First-principles data

hole-induced peroxide defect (self-trapped holes, net charge +2) in amorphous In-Ga-Zn oxide of atomic ratio In:Ga:Zn = 1:1:2, localized within a few Å of a VBM O site, initially with d(O–Ga) = 1.82 Å and d(O–Zn) = 1.90, 2.03, 2.22 Å | DFT-HSE06 (remark: a learned potential made the glass; not checked against measurements, and a related check on crystals missed; a single hole may be bound too weakly; one site in one model; includes a lasting rearrangement of the glass) | effective correlation energy U_eff -0.18 eV
O interstitial near the amorphous Al2O3/amorphous InGaZnO4 interface, within amorphous InGaZnO4, 2.3 Å off interface 1, attached to 2 O in charge state q = +2, to 2 Ga and 1 Zn in charge state q = -2 | TASK (remark: one site in one model; includes a wider rearrangement of the stack; the defect moves or rebonds away from this site; not converged with the cell's size; the same calculation in HSE06 missed its lab check) | effective U for charge state -1 -0.02 eV